Ti₃La₂Cs₂O₁₀ in Fmm2; r2SCAN; average Bader volume per Cs atom 31.8 Å^3; average Bader volume per La atom 17.6 Å^3; average Bader volume per Ti atom 6.8 Å^3; average Bader volume per O atom 12.9 Å^3
VCoSe₄ in Pmn2₁; r2SCAN+rVV10; average Bader volume per Co atom 10.0 Å^3; average Bader volume per V atom 9.3 Å^3; average Bader volume per Se atom 24.2 Å^3
C₆H₅Cl₃KNO₅Ru in P1̄; r2SCAN+rVV10; average Bader volume per Cl atom 31.3 Å^3
Sn₃Au₄Sr₂Ge in P4̄m2; r2SCAN; average Bader volume per Sr atom 20.2 Å^3; average Bader volume per Au atom 27.6 Å^3; average Bader volume per Sn atom 23.7 Å^3; average Bader volume per Ge atom 21.6 Å^3
Ni5Ir in C2/m; r2SCAN; average Bader volume per Ni atom 10.4 Å^3; average Bader volume per Ir atom 16.0 Å^3
Ag₇Se in Fm3̄m; r2SCAN; average Bader volume per Ag atom 17.5 Å^3; average Bader volume per Se atom 20.2 Å^3
Rh₃Ca₂P₃ in Pmmn; r2SCAN; average Bader volume per Ca atom 12.4 Å^3; average Bader volume per Rh atom 18.6 Å^3; average Bader volume per P atom 17.8 Å^3
Yb₂SrO₄ in Pnma; r2SCAN; average Bader volume per Sr atom 16.0 Å^3; average Bader volume per Yb atom 12.2 Å^3; average Bader volume per O atom 14.4 Å^3